## amorphous InGaZnO4 of low density (5.53 g/cm³), O atom (bonded to 2 Ga and 1 Zn at 1.86 to 1.94 Å), defect-free, quenched sample 5
HSE06 on r²SCAN geometries results
remark: such values missed their lab check; a learned potential made the glass
¹⁷O quadrupole coupling constant (C_Q): 5.96 MHz